Simulation summary

compound  space group  system  method  remark  result
interstitial H in amorphous In-Mg-O with an In/Mg atomic ratio of 5/1  -  charge +1, H bonded to an O whose neighbours are Mg at 2.07 Å, In at 2.23 Å, In at 2.25 Å, next O at 1.95 Å from the H  r²SCAN  a learned potential made the glass; this method's wavenumbers just missed their lab check  harmonic ν(O-H) 3440 cm⁻¹; O–H bond length 0.982 angstrom; net atomic charge of H from Bader analysis 0.60 e
β-Ga2O3  -  Mg at the Ga position neighboring Zn at the Ga position (MgGa–ZnGa), charge -1, spin 1/2, on the Ga site with 4 O at a mean 1.84 Å and the Ga site with 6 O at a mean 2.00 Å, about C1 symmetry, nucleus: Mg with 6 O at 2.01 to 2.14 Å, part of the defect, 2.07 Å from the atom with the most spin  HSE06  the isotropic part lacks core polarization  ²⁵Mg Fermi contact term a_iso 2.20 MHz; b(²⁵Mg) = (A∥ − a)/2 -0.28 MHz
alpha-GaN  -  Mo at the Ga position (MoGa), charge +1, spin 1, about C3v symmetry, nucleus: Ga with 4 N at 1.93 to 1.99 Å, 3.17 Å from the atom with the most spin, mean of 3 alike  HSE06  the isotropic part lacks core polarization  ⁶⁹Ga isotropic hyperfine coupling 49.1 MHz; anisotropic part (A∥ − a_iso)/2 of the ⁶⁹Ga hyperfine interaction 2.62 MHz
zinc-blende AlAs  F-43m  Ru migration by the interstitial mechanism, path: the lowest for long-range travel, charge 0  HSE06  not checked against measurements  lowest principal component of the activation elastic dipole tensor, transition state minus the orientation average of the ground state (positive if the crystal expands) 1.9 eV; intermediate principal value of the saddle-point elastic dipole tensor relative to the orientation-averaged ground state (positive = expansive) 4.5 eV; ΔP_max, largest principal elastic dipole of the transition state after subtracting the orientation-averaged ground-state dipole (positive for dilatation of the crystal) 5.5 eV
(2×1) Ge(100) with one hydrogen atom chemisorbed on each atom of the surface dimers  -  etch step Br2(g) → Br (on a further H) + Br (on the site's own Ge and its neighbour Ge), with the surface's Ge-Ge (the named bond) and Ge-H parted, which frees HBr (the first reaction of Br2 near the Ge-Ge dimer bond of (*Ge)2(*GeH)GeBr), lateral cell size: 1.28 nm²  r2SCAN+rVV10  not checked against measurements  initial-state adsorption energy E_ad (negative for binding) -0.43 eV; energy of the product state with respect to the non-interacting reactants -1.14 eV
gaseous dmae  -  name: 2-dimethylaminoethoxyl radical  G0W0@ωB97X-D3(BJ)//ωB97X-D3(BJ)  not checked against measurements  binding energy of occupied level 19 counted down from the HOMO, degenerate levels counted once 21.0 eV; binding energy of occupied level 20 counted down from the HOMO, degenerate levels counted once 23.4 eV; binding energy of occupied level 21 counted down from the HOMO, degenerate levels counted once 23.9 eV; binding energy of occupied level 22 counted down from the HOMO, degenerate levels counted once 28.9 eV; binding energy of occupied level 23 counted down from the HOMO, degenerate levels counted once 29.9 eV; binding energy of occupied level 24 counted down from the HOMO, degenerate levels counted once 31.2 eV
amorphous SiOCN with 11% H (modelled as Si40O40N18C10H14)  -  reaction Si-N + H2S → Si-SH + H-N of one molecule with one Si-N bond, at one 1.74 Å bond picked as typical, with the attacked Si bonded to 3 O and 1 N, and the leaving N to 1 H and 2 Si at angles of 107° and 139° to the bond  PBE0-D3(BJ) on r2SCAN+rVV10 geometries  not checked against measurements; the glass is a bond-switching model  energy of the unreacted molecule adjacent to the bond vs. the isolated molecule and guest-free glass -0.48 eV
2H-WS2  P63/mmc  Y on W's site  HSE06  -  nearest-neighbour Y–S distance, charge state -3 2.56 angstrom; displacement of Y from the lattice site in charge state -3 0.01 angstrom
interstitial O near the interface of Hf0.5Zr0.5O2/SiO2 on Si(001)  -  1.5 Å into the amorphous SiO2 from interface 2, the first interface of SiO2 with Hf0.5Zr0.5O2, bonded to 1 O + 1 Si at charge 0, bonded to 2 Si at charge -2  HISS  one site in one model; one charge is only metastable; the defect moves or rebonds away from this site; not converged with the cell's size; its depth differs with its charge; the same calculation in HSE06 missed its lab check  energy of the -1/-2 charge transition level above the valence-band maximum of silicon -1.00 eV
gas-phase dissociation Pd(NH2)(acac) → Pd(acac) + NH2  -  acac: acetylacetonato  r2SCAN-D4//ωB97X-D3(BJ)  not checked against measurements  bond dissociation energy at 0 K 2.35 eV
the reaction CH3N(CH3)CH2C(CH3)O* → CH3CCH2N(CH3)CH3* + O* on Al-terminated Ni2Al3(10-11)  -  -  optB88-vdW//rev-vdW-DF2  not checked against measurements  reaction energy for separately adsorbed reactants and products -1.45 eV
PbZrO3  Pbam  Ce on Zr's site  r²SCAN  this charge state isn't settled  nearest-neighbour Ce–O distance, charge state -3 2.25 angstrom; displacement of Ce from the lattice site in charge state -3 0.17 angstrom
perovskite-phase BaTiO3 with 1 aluminum and 1 niobium co-substituted for titanium in every 8 formula units  -  lowest-energy config. found, stress = 0, SG Cm  GGA-PBEsol  not checked against measurements  frequency of the lowest optical mode at Γ in the 40-atom cell without LO-TO splitting 97 cm⁻¹; highest Γ-point optical phonon frequency (40-atom cell, without LO-TO splitting) 788 cm⁻¹
w-AlN  -  Al self-interstitial (Al(i)), total magnetization (μB): 0 for q = +1, 1 for q = 0  r²SCAN  such barriers missed their lab check, and real ones can be far lower  classical activation energy for electron capture at charge +1, from the CC diagram 0.07 eV
N-modified Mo(110) (10.7 N nm⁻² added to the bare surface)  -  recoil ejection of N from the surface, N knocked outward at 0° to the surface normal, starting 0.33 Å below the highest atom, 3 N-Mo bonds to the substrate, 0.84 nm² supercell at 0 K  r2SCAN+rVV10 on r2SCAN geometries  the same calculation in r2SCAN missed its lab check on differences between elements' cohesive energies  unrelaxed binding energy of N (cost of removal as a neutral atom, all atoms fixed) 7.20 eV
aqueous Si-N scission of Si(NH2)(OH)2-NH2 (SiN cluster model) by 2 HF  -  extra explicit H2O: 3, etchant: 1 mol/L, preassociated, mechanism: associative, path: alternative to lowest found  ωB97M-V/SMD//B3LYP-D4  this method missed its lab check; ωB97M-V's Si-N barriers are far below those from measured etch rates  largest free energy barrier at 25 °C measured from the reactants or any preceding minimum 47.1 kJ mol⁻¹
RuH2(PF3)4* → RuH(PF3)4* + H* on Ru(0001) precovered with 5.7 CO/nm²  -  periodic surface cell of 1.59 square nanometres  harmonic transition-state theory on r2SCAN+rVV10//rev-vdW-DF2  the same calculation in rev-vdW-DF2 missed its lab check on clean surfaces' barriers; it may split as it lands; may be too fast, as any rise to the separated fragments isn't counted  base-10 logarithm of the forward reaction rate constant in s⁻¹ at 200 °C 12.0; base-10 logarithm of the forward reaction rate constant in s⁻¹ at 300 °C 12.2; base-10 logarithm of the forward reaction rate constant in s⁻¹ at 400 °C 12.3
magnesium oxide (MgO)  No. 225  N at the O position neighboring Sc at the Mg position (NO–ScMg), most stable geometry for each charge state  HSE06  the pair may not be bound; the supercell may bias an open shell's anisotropy; not checked against measurements  thermodynamic transition level ε(+2/+1) relative to the valence band maximum at a hydrostatic volumetric strain of -1.5% 0.367 eV; thermodynamic transition level ε(+2/+1) relative to the valence band maximum at a hydrostatic volumetric strain of +1.5% 0.464 eV; charge transition level ε(+2/+1) relative to the VBM at -2% biaxial strain in the (001) plane, most favorable defect orientation 0.263 eV; charge transition level ε(+2/+1) relative to the VBM at +2% biaxial strain in the (001) plane, most favorable defect orientation 0.480 eV; ε(+2/+1) − E_VBM for the lowest-energy orientation under [110] uniaxial stress at -1% strain 0.338 eV; ε(+2/+1) − E_VBM for the lowest-energy orientation under [110] uniaxial stress at +1% strain 0.367 eV
zirconium boride (ZrB2)  No. 191  lithium impurity atoms dissolved, element-rich limits at μ_i = μ_i(pure element) or where a vacancy formation energy reaches zero, other compounds neglected  r²SCAN  not checked against measurements; may not be converged with the cell's size; this route is in doubt  Q_int (equilibrium, Zr-rich, from the most stable site) 3.85 eV; Q_int (equilibrium, B-rich, from the most stable site) 7.05 eV
hydroxylated (-111) surface of monoclinic ZrO2 with 4.5 bridging OH groups per nm²  -  N atom (bonded to 2 H and N, and to Zr of the surface) of intact adsorbed N2H4, coverage 0.75 × 10¹⁴ cm⁻²  PBEsol ΔSCF on r2SCAN+rVV10 geometries  not checked against measurements  ΔBE(N 1s) vs. N bonded to 2 H and N in N2H4(g) -0.52 eV
gaseous Co(CO)2(NO)(SMe2)  -  name: dicarbonyl(dimethyl sulfide)(nitrosyl)cobalt  binary-encounter-Bethe (BEB) theory on Hartree-Fock orbitals with an ωB97M-V threshold  not checked against measurements; its ionization threshold is unsure; Hartree-Fock's electronic state differs from DFT's, so it's rougher; spin-contaminated  σ_ion (total, electron impact, 8 eV) 0.0699 Å²; σ_ion (total, electron impact, 10 eV) 0.414 Å²; σ_ion (total, electron impact, 12 eV) 0.982 Å²; σ_ion (total, electron impact, 15 eV) 2.06 Å²; σ_ion (total, electron impact, 20 eV) 4.90 Å²; σ_ion (total, electron impact, 30 eV) 10.6 Å²
near-interface V_Ga at Al2SiO5/GaN(0001)  -  3.5 Å into the GaN from interface 1 (Ga-face (0001) GaN against Al2SiO5), site bonded to 4 N  HISS  one site in one model; the same calculation in HSE06 missed its lab check  (-2/-3) charge transition level above the VBM of GaN 2.90 eV
a-Ga-Zn-O (cation ratio Ga:Zn = 5:1)  -  O atom (bonded to 2 Ga and 1 Zn; 3.62 Å from the defect) at an O vacancy (charge 0; the missing O was bonded to 3 Ga; nearest metals Ga at 1.6 Å, Ga at 1.6 Å, Ga at 2.9 Å, Zn at 3.7 Å and Ga at 3.7 Å)  HSE06 on r2SCAN geometries  such values missed their lab check; a learned potential made the glass  ¹⁷O NMR quadrupolar coupling parameter C_Q 5.33 MHz
aqueous-phase ligand exchange [Zn(C5H7O2)(H2O)4]⁺ + C5H7O2⁻ → [Zn(C5H7O2)2(H2O)2] + 2 H2O  -  ligand, in any protonation state: acetylacetonate  LC-ωPBE-D3(BJ)/SMD//B3LYP-D4 with no outer waters  the same calculation in ωB97M-V/SMD missed its lab check; the method's mean absolute error on like measurements is 10.4 log units  lg K for complex formation at 25 °C 11.9